## Y4Hg3Zn (P4/mmm), at 8 GPa
r2SCAN results
volume: 22.5 A^3/atom

## ScAlB4 (P6/mmm), 1 + 1 superlattice
PET-OMat-S (machine-learned potential) results
elastic tensor component C44: 59.65 GPa
Voigt-Reuss-Hill Poisson ratio ν_VRH: 0.210
polycrystalline P-wave velocity: 10.39 km/s
vt (polycrystal): 6.294 km/s
Debye characteristic temperature from elastic data: 989.4 K